Calculated properties

We ran GGA-PBE on tetragonal LaInSb [No. 109] (in the LaInBi lattice) and found that its average nearest-neighbor distance ⟨d<sub>NN</sub>⟩ is 3.120 Å and its mean bond length between the Sb site and its 7 nearest neighbours is 3.220 Å. We ran GGA-PBE on tetragonal ordered Hf<sub>0.5</sub>Zr<sub>0.5</sub>Ge<sub>0.5</sub>Si<sub>0.5</sub>O<sub>4</sub> [No. 82] (uniaxial ε_[100] = +2.25%, ε<sub>⊥</sub> = 0) and found that its average nearest-neighbor distance ⟨d<sub>NN</sub>⟩ is 1.811 Å, its shortest bond length from Zr to its first coordination sphere is 2.199 Å and its longest Zr–neighbour distance in the first coordination sphere is 2.272 Å. We ran GGA-PBE on rhombohedral EuPbTe<sub>2</sub> [No. 166] (uniaxial ε_[0001] = +1.6%, ε<sub>⊥</sub> = 0) and found that its average nearest-neighbor distance ⟨d<sub>NN</sub>⟩ is 3.303 Å, its shortest bond length from Pb to its first coordination sphere is 3.318 Å and its longest Pb–neighbour distance in the first coordination sphere is 3.318 Å. We ran GGA-PBE on monoclinic ScTi<sub>4</sub>TaGa<sub>8</sub> [No. 12] (uniaxial ε_[001] = -3%, ε<sub>⊥</sub> = 0) and found that its average nearest-neighbor distance ⟨d<sub>NN</sub>⟩ is 2.607 Å, its shortest bond length from Ti to its first coordination sphere is 2.652 Å and its longest Ti–neighbour distance in the first coordination sphere is 2.742 Å. When trigonal CaCuAlSb<sub>2</sub> [No. 156] (ε<sub>biax</sub> = +1.5% in the (0001) plane, all other strains zero) is calculated with GGA-PBEsol, the average nearest-neighbor distance ⟨d<sub>NN</sub>⟩ is 2.722 Å, the shortest bond length from Sb to its first coordination sphere is 2.587 Å and the longest Sb–neighbour distance in the first coordination sphere is 2.766 Å. When orthorhombic TbIrSi<sub>2</sub> [No. 71] (uniaxial ε_[100] = -3%, ε<sub>⊥</sub> = 0) is calculated with GGA-PBE, the average nearest-neighbor distance ⟨d<sub>NN</sub>⟩ is 2.519 Å, the shortest bond length from Si to its first coordination sphere is 2.342 Å and the longest Si–neighbour distance in the first coordination sphere is 2.639 Å. We ran GGA-PBEsol on rhombohedral ordered In<sub>1.5</sub>Ga<sub>0.5</sub>O<sub>3</sub> [No. 146] (ε<sub>biax</sub> = +2% in the (0001) plane, all other strains zero) and found that its average nearest-neighbor distance ⟨d<sub>NN</sub>⟩ is 2.081 Å, its shortest bond length from O to its first coordination sphere is 2.003 Å and its longest O–neighbour distance in the first coordination sphere is 2.312 Å. When CuGaS2 [P3m1] (-3% biaxial strain in the (0001) plane, other dimensions held) is calculated with GGA-PBEsol (remark: doubtful), the average nearest-neighbor distance ⟨d<sub>NN</sub>⟩ is 2.189 Å, the shortest bond length from S to its first coordination sphere is 2.173 Å and the longest S–neighbour distance in the first coordination sphere is 2.336 Å. We ran GGA-PBE on InGaAl8P10 [Cm] (on the lattice of InGaAl8As10) and found that its average nearest-neighbor distance ⟨d<sub>NN</sub>⟩ is 2.481 Å and its mean bond length between the P site and its 4 nearest neighbours is 2.503 Å. When orthorhombic SrCd<sub>2</sub>O<sub>3</sub> [No. 65] (in the SrMn<sub>2</sub>O<sub>3</sub> lattice) is calculated with GGA-PBEsol, the average nearest-neighbor distance ⟨d<sub>NN</sub>⟩ is 2.054 Å and the mean bond length between the Cd site and its 4 nearest neighbours is 2.028 Å. When trigonal Sn<sub>6</sub>S<sub>5</sub>Se [No. 164] (in the Pb<sub>6</sub>S<sub>5</sub>Se lattice) is calculated with GGA-PBEsol, the average nearest-neighbor distance ⟨d<sub>NN</sub>⟩ is 2.960 Å and the mean bond length between the Sn site and its 6 nearest neighbours is 2.967 Å. We ran GGA-PBE on tetragonal MoSiC<sub>2</sub> [No. 115] (ε<sub>biax</sub> = +3% in the (001) plane, all other strains zero) and found that its average nearest-neighbor distance ⟨d<sub>NN</sub>⟩ is 1.990 Å, its shortest bond length from Mo to its first coordination sphere is 2.069 Å and its longest Mo–neighbour distance in the first coordination sphere is 2.069 Å. When trigonal GaAlNAs [No. 156] (ε<sub>biax</sub> = +2% in the (0001) plane, all other strains zero) is calculated with GGA-PBEsol, the average nearest-neighbor distance ⟨d<sub>NN</sub>⟩ is 2.078 Å, the shortest bond length from Ga to its first coordination sphere is 2.163 Å and the longest Ga–neighbour distance in the first coordination sphere is 2.163 Å. When rhombohedral BiRuO<sub>3</sub> [No. 161] (ε<sub>biax</sub> = +2% in the (11-20) plane, all other strains zero) is calculated with GGA-PBEsol, the average nearest-neighbor distance ⟨d<sub>NN</sub>⟩ is 2.118 Å, the shortest bond length from Bi to its first coordination sphere is 2.374 Å and the longest Bi–neighbour distance in the first coordination sphere is 2.450 Å. We ran GGA-PBEsol on YRu3Si2 [P6/mmm] (+3% biaxial strain in the (10-10) plane, other dimensions held) and found that its average nearest-neighbor distance ⟨d<sub>NN</sub>⟩ is 2.574 Å, its shortest bond length from Si to its first coordination sphere is 2.450 Å and its longest Si–neighbour distance in the first coordination sphere is 2.468 Å. We ran GGA-PBE on wurtzite CdS (ε<sub>biax</sub> = +1.5% in the (0001) plane, all other strains zero) and found that its average nearest-neighbor distance ⟨d<sub>NN</sub>⟩ is 2.597 Å, its shortest bond length from S to its first coordination sphere is 2.597 Å and its longest S–neighbour distance in the first coordination sphere is 2.597 Å. When tetragonal LiInO<sub>2</sub> [No. 141] (uniaxial ε_[001] = +2%, ε<sub>⊥</sub> = 0) is calculated with GGA-PBEsol, the average nearest-neighbor distance ⟨d<sub>NN</sub>⟩ is 2.175 Å, the shortest bond length from O to its first coordination sphere is 2.175 Å and the longest O–neighbour distance in the first coordination sphere is 2.186 Å. We ran GGA-PBE on tetragonal La<sub>2</sub>AuZn [No. 123] (ε<sub>biax</sub> = +2.4% in the (001) plane, all other strains zero) and found that its average nearest-neighbor distance ⟨d<sub>NN</sub>⟩ is 3.320 Å, its shortest bond length from Zn to its first coordination sphere is 3.325 Å and its longest Zn–neighbour distance in the first coordination sphere is 3.325 Å. We ran r²SCAN on tetragonal Ti<sub>3</sub>Si<sub>5</sub>C<sub>8</sub> [No. 81] (in the Zr<sub>3</sub>Si<sub>5</sub>C<sub>8</sub> lattice) and found that its average nearest-neighbor distance ⟨d<sub>NN</sub>⟩ is 1.976 Å and its mean bond length between the Ti site and its 4 nearest neighbours is 2.089 Å. We ran GGA-PBE on tetragonal MnF<sub>2</sub> [No. 136] (in the NiF<sub>2</sub> lattice) and found that its average nearest-neighbor distance ⟨d<sub>NN</sub>⟩ is 1.990 Å and its mean bond length between the Mn site and its 6 nearest neighbours is 2.030 Å. We ran GGA-PBE on orthorhombic Ag<sub>11</sub>CuSn<sub>4</sub> [No. 38] (ε<sub>biax</sub> = +2.4% in the (001) plane, all other strains zero) and found that its average nearest-neighbor distance ⟨d<sub>NN</sub>⟩ is 2.981 Å, its shortest bond length from Sn to its first coordination sphere is 2.981 Å and its longest Sn–neighbour distance in the first coordination sphere is 3.166 Å. When trigonal SrBi<sub>2</sub>O<sub>6</sub> [No. 162] (uniaxial ε_[0001] = +3%, ε<sub>⊥</sub> = 0) is calculated with GGA-PBEsol, the average nearest-neighbor distance ⟨d<sub>NN</sub>⟩ is 2.180 Å, the shortest bond length from O to its first coordination sphere is 2.128 Å and the longest O–neighbour distance in the first coordination sphere is 2.128 Å. When rhombohedral ordered Cd<sub>0.5</sub>Hg<sub>0.5</sub>S [No. 160] (ε<sub>biax</sub> = +2.4% in the (0001) plane, all other strains zero) is calculated with r²SCAN, the average nearest-neighbor distance ⟨d<sub>NN</sub>⟩ is 2.593 Å, the shortest bond length from S to its first coordination sphere is 2.586 Å and the longest S–neighbour distance in the first coordination sphere is 2.611 Å. When a two-dimensional structure of ordered W<sub>0.5</sub>Mo<sub>0.5</sub>S<sub>2</sub> (biaxial strain ε<sub>∥</sub> = +1%) is calculated with GGA-PBE, the average nearest-neighbor distance ⟨d<sub>NN</sub>⟩ is 2.421 Å, the thickness between the outermost atoms is 3.114 Å, the shortest bond length from S to its first coordination sphere is 2.418 Å and the longest S–neighbour distance in the first coordination sphere is 2.428 Å. We ran r²SCAN on Y2TaNbO8 [C2] (+3% uniaxial strain along [010], other dimensions held) and found that its average nearest-neighbor distance ⟨d<sub>NN</sub>⟩ is 1.960 Å, its shortest bond length from Ta to its first coordination sphere is 1.872 Å and its longest Ta–neighbour distance in the first coordination sphere is 1.939 Å. When tetragonal LaMn<sub>2</sub>Si<sub>2</sub> [No. 139] (ε<sub>biax</sub> = +3% in the (001) plane, all other strains zero) is calculated with GGA-PBEsol, the average nearest-neighbor distance ⟨d<sub>NN</sub>⟩ is 2.555 Å, the shortest bond length from La to its first coordination sphere is 3.201 Å and the longest La–neighbour distance in the first coordination sphere is 3.327 Å. When monoclinic GaAlO<sub>3</sub> [No. 12] ([001]–[010] shear strain: +3.6%) is calculated with GGA-PBEsol, the average nearest-neighbor distance ⟨d<sub>NN</sub>⟩ is 1.847 Å, the shortest bond length from Al to its first coordination sphere is 1.856 Å and the longest Al–neighbour distance in the first coordination sphere is 2.041 Å. When PtCuAsS2 [Cmc21] (+2.4% uniaxial strain along [010], other dimensions held) is calculated with r²SCAN, the average nearest-neighbor distance ⟨d<sub>NN</sub>⟩ is 2.307 Å, the shortest bond length from As to its first coordination sphere is 2.288 Å and the longest As–neighbour distance in the first coordination sphere is 2.470 Å. When rhombohedral ordered Mg<sub>0.5</sub>Zn<sub>0.5</sub>GeO<sub>3</sub> [No. 146] (ε<sub>biax</sub> = +2% in the (0001) plane, all other strains zero) is calculated with GGA-PBEsol, the average nearest-neighbor distance ⟨d<sub>NN</sub>⟩ is 1.929 Å, the shortest bond length from Zn to its first coordination sphere is 2.010 Å and the longest Zn–neighbour distance in the first coordination sphere is 2.010 Å. When trigonal Hg<sub>2</sub>Cd<sub>4</sub>Se<sub>5</sub>Te [No. 156] (in the Hg<sub>2</sub>Zn<sub>4</sub>Se<sub>5</sub>Te lattice) is calculated with r²SCAN, the average nearest-neighbor distance ⟨d<sub>NN</sub>⟩ is 2.547 Å and the mean bond length between the Cd site and its 4 nearest neighbours is 2.546 Å. We ran r²SCAN on La3Ti2AlO9 [P4/mmm] (+2% biaxial strain in the (100) plane, other dimensions held) and found that its average nearest-neighbor distance ⟨d<sub>NN</sub>⟩ is 2.102 Å, its shortest bond length from O to its first coordination sphere is 1.880 Å and its longest O–neighbour distance in the first coordination sphere is 2.073 Å. When Ga2PAs [P-4m2] (on the lattice of In2PAs) is calculated with GGA-PBE, the average nearest-neighbor distance ⟨d<sub>NN</sub>⟩ is 2.616 Å and the mean bond length between the Ga site and its 4 nearest neighbours is 2.630 Å.